DFT results

Formula & Space group & Case & Theory & Displacement of Si from the lattice site [Å] \\
\hline
monoclinic HfO2 & P21/c & Si on Hf's site, neutral, Si relaxed off the site & r2SCAN & 0.51 \\
zinc-blende GaAs & - & Si-on-As substitution, net charge -1 e & r2SCAN & 0.00 \\